orthorhombic Al₈Cu₃Ni (C222), under 12 GPa
functional: r2SCAN
volume: 13.0 Å³/atom

orthorhombic Ag₄Au₅Pd (Cmmm)
functional: r2SCAN+rVV10
volume: 16.8 Å³/atom

orthorhombic Pd₃Pt₃Zr₂ (Pmmm)
functional: WC
remark: doubtful: it includes the strain energy of another functional's geometry
formation energy: -0.96 eV/atom

Ba3CaCo2O8 (P-3m1)
functional: r2SCAN
remark: not the ground state; doubtful
hole mass (harmonic mean over directions): 1.907 m_e

C10F8N2 (P21/c)
functional: r2SCAN+D3(BJ)
volume: 13.2 Å³/atom

tetragonal CaHgSr₄ (P4/mmm)
functional: rev-vdW-DF2
formation energy: -0.19 eV/atom

monoclinic CrRh₂Te₄ (C2/m)
functional: PBEsol
net magnetic moment: 0.45 μB/atom

MnAg3 (I4/mmm)
functional: r2SCAN
remark: not the ground state
volume: 17.0 Å³/atom